Computed values

| crystal | space group | functional | superconducting temperature at other mu star (0.10) [K] | superconducting temperature at other mu star (0.16) [K] |
|---|---|---|---|---|
| orthorhombic BaIn | Cmcm, No. 63 | r²SCAN | 0.00 | 0.00 |
| hexagonal CoAl6Ge2 | P-62m, No. 189 | r²SCAN | 0.18 | 0.00 |
| hexagonal MgAu2Ga | P63/mmc, No. 194 | PBEsol + SOC | 0.00 | 0.00 |
| tetragonal YRu4Sn6 | I-42m, No. 121 | r²SCAN | 1.3 | 0.34 |
| silver | - | r²SCAN | 0.00 | 0.00 |
| Hf4GaGe | I422 | r²SCAN | 0.21 | 0.00 |
| Sc3Mg3PdPt2 | P-62m | PBEsol + SOC | 3.5 | 1.8 |
| tetragonal YCuSb2 | P4/nmm, No. 129 | r²SCAN | 0.59 | 0.10 |
| CaIrSn2 | Cmcm | PBEsol + SOC | 0.10 | 0.00 |
| full-Heusler Ru2VGa | - | r²SCAN | 0.00 | 0.00 |
| tetragonal ScTe4 | P4/mcc, No. 124 | PBEsol + SOC | 0.62 | 0.11 |
| hexagonal Hf3Cu4Ge2 | P-62m, No. 189 | r²SCAN | 0.20 | 0.00 |